DFT results

* gas-phase reaction RuCpEt(CO)2 + H2 → RuCpH(CO)2 + C2H6: transition-state theory on ωB97M-V//PBE0-D3(BJ) (remark: not checked against measurements; oxidative addition wasn't searched) log10 of the pseudo-first-order rate coefficient (s⁻¹) at 200 °C under 100 Pa of the co-reactant -18.2, log10 of the pseudo-first-order rate coefficient (s⁻¹) at 300 °C under 100 Pa of the co-reactant -14.3, log10 of the pseudo-first-order rate coefficient (s⁻¹) at 400 °C under 100 Pa of the co-reactant -11.5
* gas-phase reaction Sc(OiPr)3 + H2O → Sc(OH)(OiPr)2 + iPrOH: transition-state theory on CCSD(T)//PBE0-D3(BJ) (remark: not checked against measurements; the saddle lies below the separated products; the reactants first form a complex; the barrier from the reactants' complex may be much higher) log10 of the pseudo-first-order rate coefficient (s⁻¹) at 400 °C under 100 Pa of the co-reactant 6.5
* gas-phase reaction Mo(NtBu)2(NMe2)2 + H2O → Mo(NtBu)2(NMe2)(OH) + HNMe2: transition-state theory on PBE0-D3(BJ) (remark: not checked against measurements; the barrier from the reactants' complex may be much higher) log10 of the pseudo-first-order rate coefficient (s⁻¹) at 200 °C under 100 Pa of the co-reactant 0.0, log10 of the pseudo-first-order rate coefficient (s⁻¹) at 300 °C under 100 Pa of the co-reactant 0.3, log10 of the pseudo-first-order rate coefficient (s⁻¹) at 400 °C under 100 Pa of the co-reactant 0.5
* gas-phase reaction Al(OtBu)3 + H2O → Al(OH)(OtBu)2 + tBuOH: transition-state theory on r2SCAN-D4//PBE0-D3(BJ) (remark: not checked against measurements; the saddle lies below the separated products; the reactants first form a complex; the barrier from the reactants' complex may be much higher; at the collision or kT/h limit) log10 of the pseudo-first-order rate coefficient (s⁻¹) at 400 °C under 100 Pa of the co-reactant 6.9
* gas-phase reaction TiF4 + H2O → TiF3(OH) + HF: transition-state theory on r2SCAN-D4//PBE0-D3(BJ) (remark: not checked against measurements; the saddle lies below the separated products; the barrier from the reactants' complex may be much higher) log10 of the pseudo-first-order rate coefficient (s⁻¹) at 200 °C under 100 Pa of the co-reactant 0.5, log10 of the pseudo-first-order rate coefficient (s⁻¹) at 300 °C under 100 Pa of the co-reactant 1.0, log10 of the pseudo-first-order rate coefficient (s⁻¹) at 400 °C under 100 Pa of the co-reactant 1.4
* gas-phase reaction ZrI4 + H2O → ZrI3(OH) + HI: transition-state theory on ωB97M-V//PBE0-D3(BJ) (remark: not checked against measurements; the barrier from the reactants' complex may be much higher) log10 of the pseudo-first-order rate coefficient (s⁻¹) at 200 °C under 100 Pa of the co-reactant 1.2, log10 of the pseudo-first-order rate coefficient (s⁻¹) at 300 °C under 100 Pa of the co-reactant 1.6, log10 of the pseudo-first-order rate coefficient (s⁻¹) at 400 °C under 100 Pa of the co-reactant 1.9
* gas-phase reaction SnBr4 + HF → SnFBr3 + HBr: transition-state theory on ωB97M(2)//PBE0-D3(BJ) (remark: not checked against measurements; the barrier from the reactants' complex may be much higher) log10 of the pseudo-first-order rate coefficient (s⁻¹) at 200 °C under 100 Pa of the co-reactant -5.4, log10 of the pseudo-first-order rate coefficient (s⁻¹) at 300 °C under 100 Pa of the co-reactant -3.8, log10 of the pseudo-first-order rate coefficient (s⁻¹) at 400 °C under 100 Pa of the co-reactant -2.7
* the gas-phase reaction RuCp2 + HF → RuCpF + CpH: transition-state theory on ωB97M-V//PBE0-D3(BJ) (remark: not checked against measurements; the saddle lies below the separated products; the barrier from the reactants' complex may be much higher) log10 of the pseudo-first-order rate coefficient (s⁻¹) at 200 °C under 100 Pa of the co-reactant -17.5, log10 of the pseudo-first-order rate coefficient (s⁻¹) at 300 °C under 100 Pa of the co-reactant -12.8, log10 of the pseudo-first-order rate coefficient (s⁻¹) at 400 °C under 100 Pa of the co-reactant -10.0
* the gas-phase reaction Al(NEt2)3 + H2O → Al(NEt2)2(OH) + HNEt2: transition-state theory on PBE0-D3(BJ) (remark: not checked against measurements; the saddle lies below the separated products; the reactants first form a complex; the barrier from the reactants' complex may be much higher; at the collision or kT/h limit) log10 of the pseudo-first-order rate coefficient (s⁻¹) at 300 °C under 100 Pa of the co-reactant 6.9
* gas-phase reaction ZrCp(NMe2)3 + NH3 → ZrCp(NH2)(NMe2)2 + HNMe2: transition-state theory on CCSD(T)//PBE0-D3(BJ) (remark: not checked against measurements; the barrier from the reactants' complex may be much higher) log10 of the pseudo-first-order rate coefficient (s⁻¹) at 200 °C under 100 Pa of the co-reactant -1.5, log10 of the pseudo-first-order rate coefficient (s⁻¹) at 300 °C under 100 Pa of the co-reactant -0.9, log10 of the pseudo-first-order rate coefficient (s⁻¹) at 400 °C under 100 Pa of the co-reactant -0.5
* gas-phase reaction Hf(OEt)4 + H2O → Hf(OH)(OEt)3 + EtOH: transition-state theory on ωB97M-V//PBE0-D3(BJ) (remark: not checked against measurements; the saddle lies below the separated products; the reactants first form a complex; the barrier from the reactants' complex may be much higher) log10 of the pseudo-first-order rate coefficient (s⁻¹) at 200 °C under 100 Pa of the co-reactant 2.4, log10 of the pseudo-first-order rate coefficient (s⁻¹) at 300 °C under 100 Pa of the co-reactant 2.2, log10 of the pseudo-first-order rate coefficient (s⁻¹) at 400 °C under 100 Pa of the co-reactant 2.1
* gas-phase reaction SiMe2Cl2 + NH3 → SiMeCl2(NH2) + CH4: transition-state theory on r2SCAN-D4//PBE0-D3(BJ) (remark: not checked against measurements; the barrier from the reactants' complex may be much higher) log10 of the pseudo-first-order rate coefficient (s⁻¹) at 200 °C under 100 Pa of the co-reactant -18.1, log10 of the pseudo-first-order rate coefficient (s⁻¹) at 300 °C under 100 Pa of the co-reactant -14.4, log10 of the pseudo-first-order rate coefficient (s⁻¹) at 400 °C under 100 Pa of the co-reactant -11.9
* gas-phase reaction NbEt5 + NH3 → NbEt4(NH2) + C2H6: transition-state theory on PBE0-D3(BJ) (remark: not checked against measurements; the barrier from the reactants' complex may be much higher) log10 of the pseudo-first-order rate coefficient (s⁻¹) at 200 °C under 100 Pa of the co-reactant -3.4, log10 of the pseudo-first-order rate coefficient (s⁻¹) at 300 °C under 100 Pa of the co-reactant -2.4, log10 of the pseudo-first-order rate coefficient (s⁻¹) at 400 °C under 100 Pa of the co-reactant -1.7
* gas-phase reaction Ti(NMe2)4 + HF → TiF(NMe2)3 + HNMe2: transition-state theory on r2SCAN-D4//PBE0-D3(BJ) (remark: not checked against measurements; the reactants first form a complex; the barrier from the reactants' complex may be much higher; at the collision or kT/h limit) log10 of the pseudo-first-order rate coefficient (s⁻¹) at 200 °C under 100 Pa of the co-reactant 6.9, log10 of the pseudo-first-order rate coefficient (s⁻¹) at 300 °C under 100 Pa of the co-reactant 6.9
* gas-phase reaction VOCl3 + H2O → VOCl2(OH) + HCl: transition-state theory on r2SCAN-D4//PBE0-D3(BJ) (remark: not checked against measurements; the barrier from the reactants' complex may be much higher) log10 of the pseudo-first-order rate coefficient (s⁻¹) at 200 °C under 100 Pa of the co-reactant -2.3, log10 of the pseudo-first-order rate coefficient (s⁻¹) at 300 °C under 100 Pa of the co-reactant -1.4, log10 of the pseudo-first-order rate coefficient (s⁻¹) at 400 °C under 100 Pa of the co-reactant -0.7
* gas-phase reaction Ti(OEt)4 + HF → TiF(OEt)3 + EtOH: transition-state theory on PBE0-D3(BJ) (remark: not checked against measurements; the reactants first form a complex; the barrier from the reactants' complex may be much higher) log10 of the pseudo-first-order rate coefficient (s⁻¹) at 200 °C under 100 Pa of the co-reactant 4.8, log10 of the pseudo-first-order rate coefficient (s⁻¹) at 300 °C under 100 Pa of the co-reactant 4.4, log10 of the pseudo-first-order rate coefficient (s⁻¹) at 400 °C under 100 Pa of the co-reactant 4.0
* gas-phase reaction Se(OtBu)2 + NH3 → Se(NH2)(OtBu) + tBuOH: transition-state theory on r2SCAN-D4//ωB97M-V (remark: not checked against measurements; the barrier from the reactants' complex may be much higher) log10 of the pseudo-first-order rate coefficient (s⁻¹) at 200 °C under 100 Pa of the co-reactant -12.7, log10 of the pseudo-first-order rate coefficient (s⁻¹) at 300 °C under 100 Pa of the co-reactant -10.1, log10 of the pseudo-first-order rate coefficient (s⁻¹) at 400 °C under 100 Pa of the co-reactant -8.2
* gas-phase reaction As(NMe2)3 + H2O → As(NMe2)2(OH) + HNMe2: transition-state theory on PBE0-D3(BJ) (remark: not checked against measurements; the barrier from the reactants' complex may be much higher) log10 of the pseudo-first-order rate coefficient (s⁻¹) at 200 °C under 100 Pa of the co-reactant -5.5, log10 of the pseudo-first-order rate coefficient (s⁻¹) at 300 °C under 100 Pa of the co-reactant -4.2, log10 of the pseudo-first-order rate coefficient (s⁻¹) at 400 °C under 100 Pa of the co-reactant -3.2
* gas-phase reaction TeMe2 + NH3 → TeMe(NH2) + CH4: transition-state theory on PBE0-D3(BJ) (remark: not checked against measurements; the barrier from the reactants' complex may be much higher) log10 of the pseudo-first-order rate coefficient (s⁻¹) at 200 °C under 100 Pa of the co-reactant -26.5, log10 of the pseudo-first-order rate coefficient (s⁻¹) at 300 °C under 100 Pa of the co-reactant -21.4, log10 of the pseudo-first-order rate coefficient (s⁻¹) at 400 °C under 100 Pa of the co-reactant -17.8
* gas-phase reaction Hf(OMe)4 + HF → HfF(OMe)3 + MeOH: transition-state theory on CCSD(T)//PBE0-D3(BJ) (remark: not checked against measurements; the reactants first form a complex; the barrier from the reactants' complex may be much higher) log10 of the pseudo-first-order rate coefficient (s⁻¹) at 300 °C under 100 Pa of the co-reactant 6.7, log10 of the pseudo-first-order rate coefficient (s⁻¹) at 400 °C under 100 Pa of the co-reactant 6.2
* gas-phase reaction V(NMe2)4 + NH3 → V(NH2)(NMe2)3 + HNMe2: transition-state theory on r2SCAN-D4//PBE0-D3(BJ) (remark: not checked against measurements; the barrier from the reactants' complex may be much higher) log10 of the pseudo-first-order rate coefficient (s⁻¹) at 200 °C under 100 Pa of the co-reactant -5.2, log10 of the pseudo-first-order rate coefficient (s⁻¹) at 300 °C under 100 Pa of the co-reactant -3.9, log10 of the pseudo-first-order rate coefficient (s⁻¹) at 400 °C under 100 Pa of the co-reactant -2.9
* gas-phase reaction SiH3(NsBu2) + H2O → SiH3(OH) + HNsBu2: transition-state theory on ωB97M(2)//PBE0-D3(BJ) (remark: not checked against measurements; the barrier from the reactants' complex may be much higher) log10 of the pseudo-first-order rate coefficient (s⁻¹) at 200 °C under 100 Pa of the co-reactant -6.9, log10 of the pseudo-first-order rate coefficient (s⁻¹) at 300 °C under 100 Pa of the co-reactant -5.4, log10 of the pseudo-first-order rate coefficient (s⁻¹) at 400 °C under 100 Pa of the co-reactant -4.4
* gas-phase reaction Ni(MeCp)2 + HF → Ni(MeCp)F + MeCpH: transition-state theory on PBE0-D3(BJ) (remark: not checked against measurements; the saddle lies below the separated products; the barrier from the reactants' complex may be much higher) log10 of the pseudo-first-order rate coefficient (s⁻¹) at 200 °C under 100 Pa of the co-reactant -2.7, log10 of the pseudo-first-order rate coefficient (s⁻¹) at 300 °C under 100 Pa of the co-reactant -1.7, log10 of the pseudo-first-order rate coefficient (s⁻¹) at 400 °C under 100 Pa of the co-reactant -1.0
* gas-phase reaction Ni(dmap)2 + NH3 → Ni(NH2)(dmap) + Hdmap, dmap: 1-dimethylamino-2-propoxo: transition-state theory on CCSD(T)//ωB97M-V (remark: not checked against measurements; the saddle lies below the separated products; a ground state's spin is unsure; the products need a change of spin; the barrier from the reactants' complex may be much higher) log10 of the pseudo-first-order rate coefficient (s⁻¹) at 200 °C under 100 Pa of the co-reactant -8.4, log10 of the pseudo-first-order rate coefficient (s⁻¹) at 300 °C under 100 Pa of the co-reactant -6.5, log10 of the pseudo-first-order rate coefficient (s⁻¹) at 400 °C under 100 Pa of the co-reactant -5.1